A thin (010)-oriented layer of V₃W₃Cr₂ (approximately 8 Å in thickness, {110}-oriented with respect to the parent tetragonal axes) was studied in HSE06, where its calculated band gap equals 0.00 eV.